Simulation summary

Compound; System; Theory; Result
clean InP(110); reaction Ga (adatom) + In (top layer) → Ga (top layer) + In (adatom) (incorporation of an adatom), 1.47 nm² cell; r2SCAN+rVV10; "mean length of the Ga atom's bonds to the host (as an adatom) 2.85 Å; mean length of the Ga atom's bonds to the host (in the top layer) 2.32 Å"
clean InN(0001)-(2×2) with In adatoms; neutral Ga atom on In's site, 1.30 nm² surface cell; r2SCAN+rVV10; "mean length of the Ga atom's bonds to the host (in the top atomic layer (a site that bears an adatom)) 1.90 Å; mean length of the Ga atom's bonds to the host (in the fifth atomic layer) 1.98 Å"
H-covered AlN(0001)-2×2 with N adatoms; neutral Ga atom on Al's site, 1.00 nm² cell; r2SCAN+rVV10; "mean length of the Ga atom's bonds to the host (in the top atomic layer (a covered site)) 1.93 Å; mean length of the Ga atom's bonds to the host (in the top atomic layer (a site that bears an adatom)) 2.00 Å; mean length of the Ga atom's bonds to the host (in the third atomic layer) 2.02 Å; mean length of the Ga atom's bonds to the host (in the fifth atomic layer) 1.94 Å"